Simulation summary

compound & space group & case & method & remark & result \\
\hline
SnGa$_{2}$Pt$_{7}$ & I4/mmm & (1 0 0) surface plane, 6.1 Å thick film & LDA (VWN) & doubtful: it includes the strain energy of another functional's geometry & surface energy per unit area 1.91 J m-2 \\
Ti4AuC2As & P-6m2 & - & HISS & - & mean density of states in a window of roughly ±0.4 eV centred on E$_{F}$ 0.464 states/eV per atom \\
Co$_{3}$Hf$_{2}$Sc$_{2}$ & R$\bar{3}$m & - & r2SCAN meta-GGA & - & average volume per atom 16.8 Å3/atom \\
Pd$_{4}$Pt$_{5}$Ru & P4/mmm & (1 1 0) surface plane, 3.9 Å thick film & HSE06 hybrid DFT & - & mean density of states in a window of roughly ±0.2 eV centred on E$_{F}$ 0.824 states/eV per atom \\
Au$_{8}$Pd$_{8}$PtRuBa$_{6}$ & P2 & - & r2SCAN meta-GGA & - & average volume per atom 21.5 Å3/atom \\
Al$_{6}$Sr$_{5}$ & P$\bar{6}$m2 & barium on the strontium site (Ba$_{Sr}$) (14-fold site), on 1 of 20 sublattice sites & r2SCAN meta-GGA & - & mean density of states in a window of roughly ±0.4 eV centred on E$_{F}$ 0.548 states/eV per atom \\
CuTi$_{2}$H$_{2}$ & I4/mmm & gold on the copper site (Au$_{Cu}$), on 1 of 5 sublattice sites & r2SCAN meta-GGA & - & unit-cell edge length a 3.006 Å; c-axis length 11.27 Å; mean dopant-site bond length (CN = 20) 2.954 Å; lattice volume change on a per-atom basis 2.053 % \\
ordered Ru$_{8}$Si$_{0.5}$Ge$_{0.5}$ & C2/m & - & r2SCAN meta-GGA & - & mean density of states in a window of roughly ±0.4 eV centred on E$_{F}$ 0.896 states/eV per atom; ΔE$_{mix}$ vs. I4/mmm Ru$_{8}$Ge and I4/mmm Ru$_{8}$Si 0.482 meV atom⁻¹ \\
ordered MoGe$_{0.5}$Si$_{1.5}$ & P4mm & (1 1 0) surface plane, 4.6 Å thick film & MACE-MPA-0 (machine-learned potential) & - & surface energy per unit area 1.81 J m-2 \\
Y2Cu2O5 & C2/m & (010) surface, 3.9 Å film & r2SCAN+rVV10+SOC & - & ionization potential (IP) 4.76 eV \\
Sn$_{2}$Al$_{2}$AgLiSe$_{8}$ & Imm2 & - & OFR2 & - & absorption edge at α = 10 μm⁻¹ 2.303 eV; reflectivity at 589 nm 27.75 %; n at 589 nm 3.171; extinction coefficient κ (λ = 589 nm) 0.398; n at 193 nm 1.637; extinction coefficient κ (λ = 193 nm) 2.148 \\
GaNi$_{2}$Ta & Fm$\bar{3}$m & - & SCAN+rVV10 & - & mean density of states in a window of roughly ±0.2 eV centred on E$_{F}$ 0.506 states/eV per atom; average Fermi velocity 4.004 10⁵ m/s \\
NbHf$_{3}$S$_{8}$ & P$\bar{3}$m1 & neutral interstitial sulfur (S$_{i}$), 36-site supercell & r2SCAN+D3(BJ) & - & mean density of states in a window of roughly ±0.4 eV centred on E$_{F}$ 0.197 states/eV per atom \\
SnSi$_{3}$C & Imm2 & (0 1 0) surface plane, 3.8 Å thick film & HSE06 hybrid DFT & - & work function φ 4.45 eV \\
Ta2MoN3 & P-6m2 & C substituting for N (next to 6 Ta), 1 in 12 & r2SCAN+rVV10+SOC & - & substitution energy E$_{sub}$ 0.97 eV \\
Sb$_{2}$SeTe$_{2}$ & P2$_{1}$/m & - & r2SCAN+D3(BJ) & - & m$_{h}$* (harmonic average over directions) 0.132 m_e \\